Computed values

Calculations on substitutional Ir on the Si site at the 90° Shockley partial dislocation in cubic silicon (space group Fd-3m) (Burgers vector 1/6⟨112⟩, line along ⟨110⟩, glide plane (111), core structure: glide set, with the double-period reconstruction, one defect per 15.4 Å of line) with r²SCAN yield a dNN(Ir), bulk, q = +1 of 2.32 Å and a net charge on the iridium atom from Löwdin population analysis, for the bulk defect with total charge +1 of 0.17 e.